compound; space group; system; theory; remark; result
amorphous indium zinc oxide with an atomic In:Zn ratio of 5:1; -; "O atom (bonded to 4 In; 2.91 Å from the defect) at an O vacancy holding two H (charge +2; as one H on metal and a hydroxyl; the missing O was bonded to 3 In; nearest metals In at 2.0 Å, In at 2.3 Å, In at 2.7 Å, Zn at 2.8 Å and In at 3.5 Å)"; DFT-r2SCAN; "such values missed their lab check; a learned potential made the glass"; "C_Q(¹⁷O) 3.12 MHz; η_Q 0.85"
amorphous indium gallium oxide with an atomic In:Ga ratio of 2:1; -; "O atom (bonded to 2 In and 1 Ga; 3.40 Å from the defect) at interstitial H (charge +1; as a hydroxyl; nearest metals In at 2.5 Å, In at 2.6 Å, In at 2.8 Å, Ga at 2.8 Å and In at 3.1 Å)"; HSE06 on r2SCAN geometries; "such values missed their lab check; a learned potential made the glass"; C_Q(¹⁷O) 5.10 MHz
a single Sb adatom on Ru(0001), with a full layer of H in fcc hollows; -; -; RPBE; not checked against measurements; adatom binding energy relative to the free atom (negative = bound) -2.597 eV
NTa; P-62m, No. 189; B interstitial migration, B on a N site with the N atom pushed out at rest, highest saddle for 3D diffusion, B coordinated by 1 N, host N displaced from lattice sites; DFT-r2SCAN; rough, from a coarse k-mesh; relaxation volume 11.4 Å3
rhombohedral YOF; R-3m; Pb on Y's site, with the pure elements as reservoirs; r2SCAN with HSE06 band edges; not checked against measurements; "formation energy ΔE_f with the Fermi level at the center of the bandgap 7.25 eV; ground-state defect charge for E_F − E_V = E_g/2 -1 e"
SiGe (F-43m) with V on 3.12% of the Si sites (7.3×10²⁰ cm⁻³); -; ordered alloy, periodic array of neutral dopants, at the undoped r2SCAN lattice, no spin-orbit coupling; DFT-r2SCAN; the same calculation in HSE06 missed its lab check; "Drude effective mass for an equal density of holes in the rigid bands of the undoped host 0.317 m_0; unscreened intraband plasma energy ħω_p of the dopant-free host with the Fermi level rigidly shifted to the same hole density 1.78 eV"
HfO2 (amorphous, surface OH: 6.7 nm⁻²); -; "band of the bend of OH bonded to two Hf (the 4th highest in wavenumber of 4 such; one mode per cell) at the reacting site before the step O-H* + HfCl4 → O-HfCl3* + HCl, cell area 1.2 nm²"; rev-vdW-DF2; "such values missed their lab check in r2SCAN+rVV10; one small patch, and a learned potential made the glass; less sure, as it couples to atoms that were held"; harm. freq. 445 cm-1
complexation of aqueous WO(OH)3(H2O)2 by C6H6O2 to form WO(C6H4O2)(OH)(H2O)2 plus 2 H2O; -; ligand, in any protonation state: catecholate; ωB97M-V/SMD//B3LYP-D4 with no outer waters; not checked against measurements, and ωB97M-V/SMD's mean absolute error on binding constants is 9.3 log units; "logarithm of the equilibrium constant (log_10 K) at 25 °C 5.4; standard molar Gibbs energy of reaction at 25 °C -30.9 kJ/mol"
C; Fd-3m, No. 227; substitutional Be paired with substitutional Be, charge -2, atom: Be with 3 C at 1.60 Å and 1 Be at 2.00 Å, part of the defect; PBEsol ΔSCF on r2SCAN geometries; "such values missed their lab check, which had only other elements; one k-point can split like atoms by about 0.3 eV"; ΔE_B(Be 1s) relative to Be_C (q = -2) 2.06 eV
wurtzite AlN; P63mc, No. 186; H in an interstitial position paired with Ti at the Al position, charge -1, spin 1/2, about Cs symmetry, nucleus: Ti with 1 H at 1.73 Å and 4 N at 1.99 to 2.13 Å, part of the defect and with the most spin; r2SCAN on HSE06 geometries; -; Voronoi spin population of the atom 0.814 electrons
Zr(NEtMe)4 adsorbed on bare hexagonal La2O3(0001); -; non-dissociative adsorption, θ = 0.83 nm⁻²; RPBE-D3//r2SCAN+rVV10; not checked against measurements; adsorption energy, negative when adsorption is favourable -2.16 eV
zinc-blende GaSb; -; Sn at the Sb position, q = -1, defect density 1×10²⁰ cm⁻³, RTA at 300 K, without phonon-carrier scattering; PBEsol (partly with r2SCAN force constants) + T-matrix and Boltzmann transport; "the same calculation in r2SCAN missed its lab check on dopants that give free carriers; the defect's scattering is probably a little low; the host's gap nearly or wholly closes in this functional"; "vibrational frequency below which modes carry 50% of the phonon heat flux 1.1 THz; phonon MFP Λ at κ_cum/κ_L = 50% 460 nm"
rhombohedral LaAlO3; R-3c; N on O's site next to Si on Al's site, charge +1, C1 symmetry, atom: the defect's N, with 1 Si, 1 Al and 3 La as neighbours; RPBE at r2SCAN's lattice; -; Einstein frequency along the stiffest axis (all other atoms fixed) 659 cm-1
Al2SeTe2 quintuple layer of α-In2Se3 type (Te-Al-Te-Al-Se from the top); -; centred-middle-anion AbCaB stacking, both metals sixfold, relaxed cell, referenced to the polar form with its fourfold metal below; DFT-r2SCAN; not checked against measurements; energy relative to the polar phase 234.02 meV per 5-atom cell
zinc-blende SZn; F-43m, No. 216; Ti at the Zn position, lowest-energy configuration for each charge state; DFT-r2SCAN; not checked against measurements; "defect relaxation volume for q = 0 7.4 Å3; dE_f/dε for biaxial strain in the (001) plane, tension positive, q = 0 -29 meV/%; strain derivative of the defect formation energy under uniaxial tension along [110], charge state 0 -15 meV/%"
amorphous InGaZnO4 with 6.9 OH per nm²; -; "surface Ga atom (bonded to 4 O, and to O of the adsorbate; 2.3 Å below the adsorbate-free surface's top heavy atom) beside the adsorbed product of the step O-GaEt2* + H2O → O-GaEt(OH)* + C2H6 (earlier: GaEt3 binds at O-H and loses Et as C2H6), coverage 0.86 per nm²"; r2SCAN ΔSCF on r2SCAN+rVV10 geometries; "its lab check passed, but had no case like this; one small patch, and a learned potential made the glass; the surface is metastable, as it has a lower form; its calibration, in a metal, may not carry over; the product may have lower forms"; BE(Ga 2p3/2) relative to E_vac of the surface prior to adsorption (single-line experimental calibration) 1121.94 eV
clean Si0.75Ge0.25(001) (2 × 1); -; band of the bend of SiH bonded to three Si (2 modes per cell) at the reacting site after the step AsH3(g) → AsH2* + H* (at the two atoms of one dimer (bare Si and bare Si)), cell area 2.4 nm²; rev-vdW-DF2; "not checked against measurements; the product may have lower forms"; IR band intensity per simulation cell (electric field along the surface normal) 0.1 km/mol
bare In0.5Ga0.5As(110); -; recoil ejection of In from the surface, kick 50° from the outward normal at a random open azimuth to the In atom, which has 3 In-As bonds to the surface and lies 0.71 Å below the highest atom, 1.46 nm² cell at 0 K, one trajectory after a recoil of 9.646 eV; r2SCAN molecular dynamics; may be off, as the trajectory didn't conserve energy well; "local magnetic moment in the atomic spheres of the In at 21.21 fs 0.00 μB; local magnetic moment in the atomic spheres of the In at 40.77 fs 0.17 μB; local magnetic moment in the atomic spheres of the In at 63.86 fs 0.05 μB; local magnetic moment in the atomic spheres of the In at 87.7 fs 0.01 μB; local magnetic moment in the atomic spheres of the In at 114.83 fs 0.00 μB; local magnetic moment in the atomic spheres of the In at 139.7 fs 0.00 μB"
amorphous In-Ga-Zn oxide (In:Ga:Zn = 4:1:1); -; "O atom (bonded to 3 In and 1 Ga; 3.65 Å from the defect) at an O vacancy with one H 3.7 Å away (charge -1; as H on metal; the missing O was bonded to 4 In; the metals nearest to the vacant site are Ga at 1.7 Å, In at 1.7 Å, In at 1.8 Å, In at 3.2 Å and Zn at 3.6 Å)"; DFT-r2SCAN; "not checked against measurements; a learned potential made the glass; it may ionize in a larger cell; metals trap two of the electrons, and in HSE06 such forms are almost never as stable as charge +1; without the cell's charged background, about 0.2 eV higher per unit of positive charge; with the core hole its sign may differ"; "ΔE_B(O 1s, initial state) with respect to the pristine-film O average -0.19 eV; initial-state O 1s core-level binding energy shift relative to the same atom in the defect-free structure -0.19 eV"
near-interface oxygen vacancy in a-Al2O3/a-SiO2; -; interface 2, depth 3.2 Å into a-Al2O3, 3 aluminum neighbors; HISS; "one site in one model; shallow levels aren't counted; a lower structure may be missing"; "thermodynamically stable charge state with E_F at the valence band maximum of amorphous Al2O3 2 e; q at E_F = E_CBM of amorphous Al2O3 0.00 e"
sapphire (Al2O3); -; Ni in an interstitial position, overall spin moment 0 μB when the defect charge is 0, 1 μB when it is -1; DFT-r2SCAN; "one charge is never the lowest (negative U); from an extrapolated curve; such barriers missed their lab check, and real ones can be far lower"; "classical barrier for electron capture at charge state 0 (configuration-coordinate diagram) 0.36 eV; Marcus barrier for electron capture in charge state 0 0.35 eV"
HfO4Zr; Pc, No. 7; H in an interstitial position paired with La at the Hf position, polar orthorhombic phase, Hf and Zr in alternate (001) planes, charge -1, spin 1/2, about C1 symmetry, nucleus: O with 2 Zr at 2.11 to 2.30 Å and 2 Hf at 2.13 to 2.20 Å, 2.3 Å from the atom with the most spin; PBEsol on HSE06 geometries; this charge is never the stable one; "isotropic ¹⁷O hyperfine constant A_iso -5.17 MHz; A_dip(¹⁷O) (A∥ = A_iso + 2A_dip) -2.94 MHz; ¹⁷O quadrupolar coupling constant C_Q -1.15 MHz; Voronoi spin population of the atom 0.030 electrons"
the reaction CH3CH* → CH3* + CH* on Al/Cu-terminated θ-CuAl2(101); -; -; r2SCAN+rVV10//rev-vdW-DF2; not checked against measurements; surface reaction energy ΔE, each adsorbate in its own cell 0.06 eV
Si vacancy with added 4 H near the interface of Si3N4 on Si(001); -; Si side of interface 1, d = 1.2 Å; DFT-r2SCAN; "one site in one model; one charge is only metastable; a nearby site is lower; a lower state of another sort isn't counted; includes a wider rearrangement of the stack; its depth differs with its charge; the same calculation in HSE06 missed its lab check"; thermodynamic charge-state transition energy (+2/+1) from the top of the silicon valence band -0.78 eV